Calculated properties

HSEsol run on antiperovskite Mg3AsN (Pm-3m) finished: magnetic moment = 0.00 Bohr magnetons per atom
r²SCAN+rVV10 run on LiCa3Te4 (Pm-3m) finished: magnetic moment = 0.10 Bohr magnetons per atom
DFT (r2SCAN) run on Ba3Sn2 (No. 127), temperature: 300 (remark: without scattering by electrons or spins; metallic, and in good metals electrons carry most of the heat; the lattice part leaves out scattering by electrons, so may be too high) finished: lattice thermal conductivity along the most conductive direction at 300 K (BTE, r2SCAN) = 0.90 W/m·K, lattice contribution to the thermal conductivity at 300 K (directional average, single isotope per element, r2SCAN + BTE) = 0.90 W/m·K, BTE-calculated LTC along the a axis at 300 K using r2SCAN = 0.90 W/m·K, κL along b at 300 K (r2SCAN, phonon BTE) = 0.90 W/m·K, κL,c(300 K) from DFT (r2SCAN) + phonon BTE = 0.90 W/m·K
DFT (r2SCAN) run on CsCl-type ScIr finished: plasma energy ħω_p (r2SCAN) = 3.55 eV, electrical resistivity of a square nanowire 8 nm wide at 300 K (r2SCAN) = 26.9 μΩ cm, electron-phonon resistivity at 77 K in the Ziman approximation = 0.49 μΩ cm, r2SCAN Drude scattering time τ at 300 K = 126.5 fs, temperature coefficient of the phonon-limited resistivity at 300 K in r2SCAN = 0.370 % per K, resistivity anisotropy ρ_max/ρ_min (r2SCAN) = 1.00
DFT (r2SCAN) run on LiPtIn4 (No. 140) finished: calculated band gap = 0.00 eV
r²SCAN, from the Fermi surface run on MgTi3N4 (No. 221) finished: average unscreened plasma frequency = 5.61 eV
r²SCAN+U run on K2MnV2O7 (P-421m) finished: magnetic moment = 0.00 Bohr magnetons per atom
DFT (r2SCAN) run on NiAuIn4 (No. 123), (101) facet, NSP calculation finished: E_surf = 0.81 J m⁻²
r²SCAN+U run on alpha-iron(II) sulphate (No. 63) finished: rigidity modulus = 41 GPa, Young's modulus (Y) = 104 GPa
r²SCAN+rVV10 run on RbSnS3 (No. 2) finished: rigidity modulus = 10 GPa, Young's modulus (Y) = 27 GPa
DFT (r2SCAN) run on Gd2S3-type scandium sesquioxide (No. 62), NSP calculation finished: K0 = 180 GPa; vs expt.: Sc2O3 (Ia-3): bulk modulus = 154 GPa
DFT (r2SCAN) run on Co9Ge4H2 (Fmm2), (111) surface finished: E_surf = 1.27 J m⁻²
r²SCAN+rVV10 run on BaAu2SiS4 (No. 23) finished: rigidity modulus = 13 GPa, Young's modulus (Y) = 34 GPa
DFT (r2SCAN) run on Mg2CoAl8 (No. 123), (001) facet, NSP calculation finished: E_surf = 0.96 J m⁻²
DFT (r2SCAN) run on V5GaC2 (No. 71) finished: mean atomic volume = 11.3 Å^3/atom
DFT (r2SCAN) run on Bi2IrO6 (No. 136), (101) facet finished: E_surf = 0.52 J m⁻²
DFT (r2SCAN) run on Hf3TaN2 (No. 63), (310) facet finished: work function φ = 3.95 eV
Boltzmann equation in r²SCAN+rVV10 run on Mg3ZnSe4 (No. 215) finished: fractional contribution of intermode tunnelling to κph at T = 300 K from the phonon Boltzmann equation in r2SCAN = 1.02 %, κL,max/κL,min at 300 K (r2SCAN, BTE) = 1.00, r2SCAN BTE phonon thermal conductivity κph in the direction of poorest heat conduction at 300 K = 15.57 W/m·K, mean fractional phonon linewidth ⟨Γ/ω⟩ at T = 300 K from vdW-corrected r²SCAN = 0.7 %, BTE-calculated mean phonon thermal conductivity κph at 300 K using the r²SCAN functional = 15.57 W/m·K
Meep, on r²SCAN with the gap of HSE06 run on BaMnS2 (No. 62) finished: polarization extinction ratio (PER) of the wire grid at 248 nm = 20.3 dB, wire-grid polarizer transmittance at 248 nm = 51 %
DFT (r2SCAN) run on RuBe4 (No. 63) finished: majority-minus-minority spin polarisation of the current = 0.00 %, smallest unscreened plasma frequency for any polarisation direction = 4.45 eV, intraband plasma frequency maximised over crystal directions = 6.38 eV, bulk resistivity times mean free path, ρ0λ = 10.2 10⁻¹⁶ Ω m², resistivity × electron MFP, best axis = 8.3 10⁻¹⁶ Ω m², ρλ along the worst axis = 16.3 10⁻¹⁶ Ω m²
DFT (r2SCAN) run on Zr8N5 (No. 166), (01-12) facet finished: E_surf = 1.65 J m⁻²
DFT (r2SCAN) run on Y4PtZn (No. 216) finished: majority-minus-minority spin polarisation of the current = 0.00 %, smallest unscreened plasma frequency for any polarisation direction = 1.51 eV, intraband plasma frequency maximised over crystal directions = 1.51 eV, bulk resistivity times mean free path, ρ0λ = 40.6 10⁻¹⁶ Ω m², resistivity × electron MFP, best axis = 40.6 10⁻¹⁶ Ω m², ρλ along the worst axis = 40.6 10⁻¹⁶ Ω m²
hybrid DFT (HSE06) run on Sn2Te3 (No. 62) (remark: without spin-orbit coupling) finished: calculated band gap = 0.09 eV
hybrid DFT (HSE06) run on Ga2AlAsTe3 (No. 8) finished: calculated minimum direct energy gap = 0.77 eV, density = 5.12 g/cm3, decomposition energy (negative if stable) = 33 meV atom⁻¹
DFT (r2SCAN) run on Sc4CoPt (No. 97), (101) facet finished: work function φ = 2.95 eV
DFT (r2SCAN) run on ScNiH4 (No. 36) finished: rigidity modulus = 58 GPa, Young's modulus (Y) = 150 GPa
hybrid DFT (HSE06) run on Ag2GaBSe4 (No. 82) finished: calculated band gap = 1.93 eV
r²SCAN+rVV10 run on antiperovskite La3SnN finished: ¹¹⁹Sn quadrupole splitting = 0.00 mm/s
DFT (r2SCAN) run on MgHg2ZnSe4 (I-4) finished: formation energy from the elements = -0.70 eV per atom
r²SCAN+rVV10 run on PbGa2O4 (No. 40) finished: lattice thermal conductivity along the most conductive direction at 300 K (BTE, r2SCAN) = 1.49 W/m·K
r²SCAN+rVV10 run on SrRhBi2 (Cmcm) finished: formation energy from the elements = -0.57 eV per atom
r²SCAN+rVV10 run on Ca2Pd3 (No. 71), (001) facet finished: work function φ = 2.28 eV